First-principles data

Task: estimate the r²SCAN+rVV10 result for one Se atom on a suspended h-BN monolayer with a N-centred tetravacancy (the N and its three nearest neighbours removed) (where it lands) (remark: bonds of the sheet break open).
Answer: max. antiparallel local moment (PAW sphere, absolute value) 0.54 Bohr magnetons and maximum atomic magnetic moment, absolute value integrated over the PAW sphere 0.55 Bohr magnetons